## CHf2N2Zr (No. 156), Bi atom occupying a Hf lattice site (next to 3 C and 3 N), 1 in 8
DFT (PBE) results
electronic DOS in a window of about ±0.4 eV centered on the Fermi energy: 0.263 states/eV per atom

## BHfNTi (No. 160), C atom occupying a N lattice site, 14.3% C
DFT (PBEsol) results
electronic DOS in a window of about ±0.4 eV centered on the Fermi energy: 0.252 states/eV per atom

## Pd2SSeTe2 (No. 6), I atom occupying a Se lattice site, 1 in 4
rev-vdW-DF2 results
electronic DOS in a window of about ±0.4 eV centered on the Fermi energy: 0.462 states/eV per atom

## NbS3SeTa (No. 156)
r²SCAN+rVV10 results
remark: doubtful
electronic DOS in a window of about ±0.4 eV centered on the Fermi energy: 0.630 states/eV per atom

## B2FeNi (No. 38)
DFT (PBEsol) results
electronic DOS in a window of about ±0.4 eV centered on the Fermi energy: 0.456 states/eV per atom
spin polarisation in the vicinity of the Fermi level: -4.15 %
max. atomic spin moment ms: 0.887 Bohr magnetons

## Al2GaTl (No. 10)
DFT (PBE) results
electronic DOS in a window of about ±0.4 eV centered on the Fermi energy: 0.435 states/eV per atom

## AsCu4Sb (No. 99), neutral Cu-site vacancy (next to 1 As, 4 Cu and 4 Sb), 24-atom cell
DFT (PBE) results
electronic DOS in a window of about ±0.4 eV centered on the Fermi energy: 0.340 states/eV per atom

## Be2NbSi2Y (No. 164), neutral antisite Si on the Nb sublattice, under +2% of biaxial strain in the (0001) plane (on the ordered crystal's own axes), 24-atom cell
DFT (r2SCAN) results
electronic DOS in a window of about ±0.4 eV centered on the Fermi energy: 0.287 states/eV per atom